Computed values

At the r²SCAN+rVV10 level, Li4BaMg2 (space group Cmmm, No. 65) shows a shear modulus of 6 GPa and a modulus of elasticity in tension of 15 GPa.
According to r²SCAN, Ag3AsSe4 (space group Pmn21) has a shear modulus of 11 GPa and a modulus of elasticity in tension of 30 GPa.